Simulation summary

At the HSE06 at r2SCAN's lattice level, B on Si's site next to a vacancy of O in alpha-quartz SiO2 (P3221) (charge +1, C1 symmetry, local vibrational mode: the 3rd highest of 4, in a phonon gap) (remark: its lab check passed, but had no case like this) shows a wave number within the harmonic approximation of 939 cm^-1. According to DFT (PBEsol), the band of the symmetric C-H stretch of CH3 bonded to Si (3 modes per cell) at the reacting site after the step SiMe3(NMe2) → SiMe3* + NMe2* on clean Si(100)-p(2×2) with buckled dimers (cell covering 1.2 square nanometres) (remark: the product may have lower forms) has an intensity-weighted harmonic frequency ΣI_iω_i/ΣI_i of 2930 cm^-1.